Relaxed structures from a DFT study of the reaction SiH2I2* → SiH2I* + I* on Si-terminated Mo3Si(110) precovered with 14.8 F per nm²

They can include metastable forms and reference structures, such as a clean host or a free molecule. Learned potentials proposed many of the starting structures, and made any amorphous part.

A slab (F20Mo48Si24), relaxed in rev-vdW-DF2 with the first 32 atoms held:
92
Lattice="11.9807 0 0 -3.9936 11.2955 0 0 0 25" pbc="T T F"
Si 5.99 0 6
Si 9.984 1.412 6
Si 1.997 2.824 6
Si 5.99 4.236 6
Si -1.997 5.648 6
Si 1.997 7.06 6
Si 5.99 8.472 6
Si -1.997 9.884 6
Mo 0.499 0.706 6.865
Mo 3.494 0.706 6.865
Mo -0.499 3.53 6.865
Mo 8.486 3.53 6.865
Mo 4.493 6.354 6.865
Mo 7.488 6.354 6.865
Mo 0.499 9.178 6.865
Mo 3.494 9.178 6.865
Mo 7.987 0.706 7.729
Mo 5.99 2.118 7.729
Mo 3.994 3.53 7.729
Mo 1.997 4.942 7.729
Mo 0 6.354 7.729
Mo -1.997 7.766 7.729
Mo 7.987 9.178 7.729
Mo 5.99 10.589 7.729
Mo 1.498 2.118 8.594
Mo 10.483 2.118 8.594
Mo 6.489 4.942 8.594
Mo 9.485 4.942 8.594
Mo 2.496 7.766 8.594
Mo 5.491 7.766 8.594
Mo -1.498 10.589 8.594
Mo 1.498 10.589 8.594
Si 4.01 1.417 9.429
Si 7.98 2.83 9.44
Si 0.002 4.233 9.447
Si 3.99 5.649 9.411
Si -0.008 8.438 9.436
Si -3.991 11.29 9.421
Si 7.967 7.053 9.458
Si 3.964 9.862 9.46
Mo 9.407 0.666 10.273
Mo -2.516 9.131 10.272
Mo 6.519 0.756 10.376
Mo 2.545 3.547 10.364
Mo 5.45 3.503 10.39
Mo 1.472 6.248 10.372
Mo -1.468 6.398 10.37
Mo 6.53 9.221 10.375
Mo 2.002 0.757 11.131
Mo -0.047 2.115 11.069
Mo 7.972 4.951 11.102
Mo 3.978 7.745 11.091
Mo -0.016 10.584 11.096
Mo 9.965 3.539 11.18
Mo 5.971 6.331 11.208
Mo 1.934 9.059 11.157
Mo 7.56 10.738 11.938
Mo 4.577 1.921 12.029
Mo 0.614 4.693 12.028
Mo 3.587 5.025 11.954
Mo 8.513 7.78 12.01
Mo 4.419 10.595 11.99
Mo 7.496 2.243 12.053
Mo -0.634 7.943 12.061
Si 9.901 1.387 12.8
Si 6.053 8.579 12.82
Si -2.022 9.996 12.779
Si 1.984 10.956 12.783
F 8.483 5.851 13.11
F 3.494 6.989 13.124
Si 1.946 1.93 13.347
F 6.064 2.281 13.53
Si 10.05 4.859 13.505
Si 1.847 7.811 13.541
F 1.931 3.625 13.559
Si 5.785 5.54 13.722
F 1.398 6.201 13.792
F -1.372 6.445 13.768
F 4.356 4.614 13.939
F 7.304 8.218 13.925
F 3.48 1.832 14.024
F -0.382 4.308 13.967
F 0.277 8.305 14.039
F 4.989 9.15 13.953
F 10.179 1.571 14.384
F 6.804 4.51 14.381
F -1.892 10.248 14.377
F 1.73 11.031 14.369
F 1.02 1.533 14.578
F 9.365 4.4 14.866
F 5.532 6.591 14.9
F 2.534 8.309 14.889
